Calculated properties

formula	symmetry	case	functional	E_f [eV per atom]
Rb2Ta3S6	P-62m, #189	spin-unpolarized	r2SCAN+rVV10	-1.4
TmAgSe2	P212121, #19	-	r2SCAN	-1.4